Computed values

Q: What does r2SCAN+D3(BJ)-ATM give for hexagonal sodium hexafluorohafnate(IV) in P6̄2m?
A: The computed smallest direct gap is 8.465 eV.